DFT results

PBE predicts that intermetallic Co2GaAl (110) in P4/mmm (8.1 Å thick) has a D(E) averaged from about 0.2 eV below to about 0.2 eV above EF of 0.773 states/eV per atom.